DFT results

compound & symmetry & functional & result \\
\hline
Li2PbWO6 & P4/m & GGA-PBEsol & C33 397.2 GPa; C44 37.84 GPa \\
silver bismuth oxide AgBiO₂ & P4mm & PBE+D4+U & volume 15 Å3/atom \\